First-principles data

formula; symmetry; case; method; remark; EA [eV]
monoclinic RhBr3; C2/m, monoclinic; two-dimensional (2D) nanosheet, thickness 1 layer; HSE06+D3; -; 4.2
tetragonal NaCuC2; P4/mmm, tetragonal; (110)-oriented surface, 13.1 Å thick; PBEsol+D3(BJ); -; 4.0
orthorhombic InAlPAs; Pmn21, orthorhombic; (100)-oriented surface, 10.2 Å thick; PBEsol; -; 4.4
monoclinic HgZn2S3; P21, monoclinic; (110)-oriented surface, 3.8 Å thick; HSE06; -; 3.3
AgAlO2; P63/mmc; (10-10) surface, 7.5 Å film; r2SCAN; -; 3.8
rhombohedral In2ZrI6; R-3, rhombohedral; two-dimensional (2D) nanosheet, 2 monolayers; r²SCAN+rVV10; -; 4.2
monoclinic HfZrS2Se2; C2/m, monoclinic; two-dimensional (2D) nanosheet, 5 monolayers; SCAN+rVV10; -; 5.2
trigonal CsTlTe; P3m1, trigonal; (11-20)-oriented surface, 9.9 Å thick; HISS+SOC; -; 2.0
orthorhombic CdZnS2; Pmn21, orthorhombic; (110)-oriented surface, 3.4 Å thick; r²SCAN+rVV10+SOC; -; 3.4
monoclinic SbSe2; C2/m, monoclinic; two-dimensional (2D) nanosheet, thickness 1 layer; TASK; -; 3.4
matlockite-type BaFCl; -; (100)-oriented surface, 4.4 Å thick; HSE06; -; 1.4
trigonal SbSeCl; P3m1, trigonal; two-dimensional (2D) nanosheet, 2 monolayers; HSE06+D3(BJ); doubtful; 4.3
Mg2CdZnO4; P3m1; (11-20) surface, 5.0 Å film; r2SCAN; -; 3.6
trigonal CdZn3S2Te2; P3m1, trigonal; (11-20)-oriented surface, 10.3 Å thick; r²SCAN+SOC; -; 3.7
HgTeSe2; C2/m; sheet, 2 layers; HSEsol; -; 4.0
monoclinic LaY2ScO6; Cm, monoclinic; (010)-oriented surface, 5.6 Å thick; PBEsol; -; 1.5